Calculated properties

| compound | symmetry | case | method | remark | result |
|---|---|---|---|---|---|
| NaCu₂Te₂ (sodium copper telluride) | P3̄m1 | (101̄0) face | r²SCAN+rVV10 | - | WF 4.14 eV |
| Ir₃Ge₇ (iridium germanide) | Im3̄m | - | r²SCAN | - | modulus of rigidity (G) 100 GPa; Young's modulus (Y) 250 GPa |
| SrLaAl₃O₇ (strontium lanthanum aluminum oxide) | Cmm2 | - | r²SCAN | - | crystal density 4.27 g/cm³; energy relative to competing phases 2 meV atom⁻¹; cohesive energy Ec 6.48 eV/atom |
| Ca4TeSe3 | R3m | - | G0W0 from r²SCAN (with r²SCAN's spin-orbit coupling added) | - | theoretical minimum direct band gap (G0W0+SOC) 3.77 eV; theoretical G₀W₀+SOC gap difference Eg(direct) − Eg(fundamental) 0.00 eV |
| Hf6ON2 | P-31m | - | the bands' velocities (r²SCAN, with PBEsol's spin-orbit correction) | - | unscreened free-carrier plasma energy (r2SCAN meta-GGA, any SOC correction included) 2.33 eV |
| C14 Laves phase NbFe₂ | P6₃/mmc | - | r²SCAN+DMFT at 600 K with a fixed double counting | - | relative change in resistivity for a tenfold reduction in the assumed scattering rate 43 %; electronic thermal conductivity κe in the paramagnetic state at 600 K from DMFT 19.7 W m-1 K-1 |
| ZrTaC₂ (zirconium tantalum carbide) | P4/mmm | - | r²SCAN with the coupling to phonons | - | r2SCAN Sommerfeld coefficient 4.25 mJ/(mol K²) |
| Ca₂MgAs₂ (calcium magnesium arsenide) | Cmc2₁ | - | Boltzmann equation in r²SCAN+rVV10 | - | relative coherence contribution to the lattice thermal conductivity at 300 K (BTE, r2SCAN) 4.61 %; κL,max/κL,min at 300 K (r2SCAN, BTE) 1.54; minimum principal component of κph(300 K) from the BTE at the r²SCAN level 2.60 W m-1 K-1; mean relative phonon linewidth at 300 K (BTE, r2SCAN) 1.42 %; average lattice thermal conductivity at 300 K (r2SCAN+rVV10) 3.2 W m-1 K-1 |
| ordered Hf₀.₂Ti₀.₈Te₂ | C2/m | - | r²SCAN+rVV10, for the best-conducting or the mean polarisation | above a zero of ε1 at 0.51 eV that is too damped to count | lowest plasmon energy (best-conducting or mean polarization) 17.69 eV |
| YZrGa₃ intermetallic | Cmcm | (101) face | r²SCAN | - | surface formation energy 1.40 J/m2 |
| Zr₃PbO (zirconium lead oxide) | Cmcm | - | r²SCAN | - | volume per atom 18.7 Å3/atom |
| MgHgSn₂As₄ (magnesium mercury tin arsenide) | I4̄ | (100) face | r²SCAN+rVV10 | perhaps lowered by a distortion | surface formation energy 0.68 J/m2 |
| CuZnW₂O₈ (copper zinc tungsten oxide) | P1 | - | r²SCAN+U | - | volume per atom 11.0 Å3/atom |
| AgCrF₆ (silver chromium fluoride) | P1̄ | - | r²SCAN | - | enthalpy of formation -2.22 eV/atom |
| PbTi₂O₅ (lead titanium oxide) | Pmmn | - | r²SCAN | - | bulk elastic modulus 55 GPa |
| erbium orthovanadate (ErVO₄) | I4₁/amd | - | HSE | - | crystal density 6.04 g/cm³; energy relative to competing phases -134 meV atom⁻¹ |
| Y₂C₂Te | C2/c | - | r²SCAN | - | total magnetic moment per atom 0.00 μB/atom |
| Y₅Ti₃N₈ (yttrium titanium nitride) | R3̄m | - | GGA-PBEsol | - | electrical resistivity at 300 K 28.7 micro-ohm cm |
| ilmenite-type magnesium metastannate | R3̄ | - | r²SCAN, of the electrons alone, at long wavelengths | - | optical anisotropy Δn 0.089; refractive index n 1.890 |
| Ba₂VSi₂O₈ | P4bm | - | r²SCAN+U | - | bulk elastic modulus 90 GPa |
| TlHf3S6 | P-3m1 | - | r²SCAN | - | total magnetic moment per atom 0.00 μB/atom |
| MgRu₂O₆ (magnesium ruthenium oxide) | P4₂/mnm | - | r²SCAN | - | total magnetic moment per atom 0.00 μB/atom |
| K₂CuP (potassium copper phosphide) | Cmcm | - | r²SCAN+rVV10 | - | volume per atom 25.4 Å3/atom |
| ErFe₆Sn₄Ge₂ (erbium iron tin germanide) | P6/mmm | - | r²SCAN | - | enthalpy of formation -0.15 eV/atom |
| CsCd₂Br₅ (cesium cadmium bromide) | P2₁/m | - | r²SCAN, of the electrons alone, at long wavelengths | - | optical anisotropy Δn 0.042; refractive index n 1.903 |
| LaAc₄Pt₄ intermetallic | C2/m | - | r²SCAN | - | volume per atom 32.6 Å3/atom |
| Sc₂UO₆ (scandium uranium oxide) | P321 | temperature: 300 | r²SCAN | - | lattice contribution to the c-axis thermal conductivity at 300 K from Boltzmann transport theory at the r2SCAN level 3.85 W m-1 K-1 |
| Ba₄Sn₉Bi₃ intermetallic | P6₃/mmc | - | r²SCAN+rVV10 | - | enthalpy of formation -0.56 eV/atom |
| ordered IrBr₀.₅Cl₂.₅ | Cm | - | r²SCAN | - | enthalpy of formation -0.67 eV/atom |
| Li2CdGeO4 | Pmn21 | - | r²SCANh | - | theoretical energy gap 3.98 eV |
| CuInSeS | Cc | - | r²SCAN | - | electronic contribution to the dielectric constant from r2SCAN 10.52 |
| VWNi₆ intermetallic | P4/mmm | (112) face | r²SCAN | - | surface formation energy 2.56 J/m2 |